With N12, we obtain for a neutral Ag vacancy (site 5 of 5) in Ag9Cu [Pmmm] (40-atom cell) a density of states within about 0.4 eV of the Fermi level of 0.264 states/eV per atom.
With PBEsol, we obtain for a neutral missing Co atom (VCo) in CoPtTiW [Pmmm, #47] (32-atom simulation cell) a density of states within about 0.4 eV of the Fermi level of 0.914 states/eV per atom.